monoclinic WCa2SeO8 (P2/c), +2.25% uniaxial strain along [100], other dimensions held; HSE06; calculated smallest direct gap 5.806 eV; E(ε) − E(0) 2.356 meV atom⁻¹; uniaxial tensile stress (negative in compression) 3.001 GPa
orthorhombic magnesium scandium oxide (MgSc2O4) (Cmce), on the lattice of MgLu2O4; r2SCAN0; calculated smallest direct gap 5.998 eV
monoclinic Zn2Ba4PNAs2 (Pm), -0.5% biaxial strain in the (001) plane; HSE06; calculated smallest direct gap 1.165 eV
rhombohedral rubidium copper bismuth arsenide (Rb5CuBiAs) (R3m); ωB97X; calculated smallest direct gap 4.620 eV